{"compound": "K₃InSi₂O₇", "space_group": "P6₃/mmc, no. 194", "method": "r²SCAN shifted to the HSE06 gap", "onset of direct absorption at 1 per μm [eV]": 6.30, "theoretical onset above band gap [eV]": 1.32, "onset of direct absorption at 10 per μm [eV]": 6.83, "direct absorption at 589 nm [per μm]": 0.00, "efficiency of an ideal solar cell 0.5 μm thick by direct absorption [%]": 0.0}
{"compound": "LaNb₂Al₄", "space_group": "I4/mmm, no. 139", "method": "r2SCAN meta-GGA", "resistivity times mean free path along worst axis [×10⁻¹⁶ Ω m²]": 16.2}